At the one-shot HSE06 on r²SCAN+rVV10 orbitals and geometries level, a free-standing (201) slab of antipolar orthorhombic (Pbca) Hf0.5Zr0.5O2 with 8 cation layers (indexing cell: 10.0 × 5.2 × 5.1 Å, cation order: alternating Hf/Zr planes, H2O coverage: 3 per 75 Å² cell on each face) (remark: not checked against measurements) shows an energy relative to the bulk monoclinic (P21/c) phase and free H2O at 0 K of 188.6 meV per cation and an energy of the crystal that it was cut from relative to the bulk monoclinic (P21/c) phase of 54.8 meV per cation.